Task: estimate the MACE-MPA-0 (machine-learned potential) result for ZrFe3Co2 [Imm2] (remark: doubtful: the cell and its end members may not have kept one structure).
Answer: energy of mixing from ZrCo5 and ZrFe5 in the F-43m structure -34.50 meV/atom